At the PBEsol level, MoNiAl in Imma (remark: without LO-TO splitting) shows a top zone-centre optical mode of 571 cm^-1.
According to r²SCAN, Al2Se2Te in I41md (ε_[100] = -3%, uniaxial) (remark: without LO-TO splitting) has a top zone-centre optical mode of 438 cm^-1.
At the PBEsol level, MgCu2SiSeTe3 in Cm ((001) in-plane biaxial strain of +1.5%) (remark: without LO-TO splitting) shows a top zone-centre optical mode of 361 cm^-1.
According to PET-MAD-S 1.6 (machine-learned potential), MgCdSi2P4 in I-4 (remark: without LO-TO splitting) has a top zone-centre optical mode of 469 cm^-1.
At the rVV10 level, Ti3Sn2S5Se5 in P3m1 (remark: without LO-TO splitting) shows a top zone-centre optical mode of 327 cm^-1.
According to HSE06, MgY2Sc in P4/mmm (remark: without LO-TO splitting) has a top zone-centre optical mode of 211 cm^-1.
At the r²SCAN level, SrMgCu2 in R-3m (remark: without LO-TO splitting) shows a top zone-centre optical mode of 301 cm^-1.
At the PBEsol level, K2Mg3GeP4 in C222 (remark: without LO-TO splitting) shows a top zone-centre optical mode of 377 cm^-1.
At the HSE06 level, Ba5Te3SSe in Cm (+1.8% [001]/[010] shear strain) (remark: without LO-TO splitting) shows a top zone-centre optical mode of 168 cm^-1.
At the PET-OMAD-S (machine-learned potential) level, Cd3WN4 in I-42m (remark: without LO-TO splitting) shows a top zone-centre optical mode of 872 cm^-1.
At the PET-OMat-S (machine-learned potential) level, Ta2W4Ru in R-3m (remark: without LO-TO splitting) shows a top zone-centre optical mode of 189 cm^-1.
At the HSE06 level, PdIn in P63/mmc (remark: without LO-TO splitting) shows a top zone-centre optical mode of 184 cm^-1.
At the PBEsol level, Rh2AgIn in P4/mmm (on the lattice of Rh2ZnIn) (remark: without LO-TO splitting) shows a top zone-centre optical mode of 235 cm^-1.
According to PET-OMat-S (machine-learned potential), ordered PbSe0.5Te0.5 in P4/nmm (+2.4% (001) biaxial strain, out-of-plane dimension fixed) (remark: without LO-TO splitting) has a top zone-centre optical mode of 122 cm^-1.
At the HSE06 level, LiScCuAl in F-43m (at the lattice parameters of LiScAuAl) (remark: without LO-TO splitting) shows a top zone-centre optical mode of 387 cm^-1.
At the PBEsol level, CsIrTe2 in R-3m (ε_[0001] = +2.25%, uniaxial) (remark: without LO-TO splitting) shows a top zone-centre optical mode of 177 cm^-1.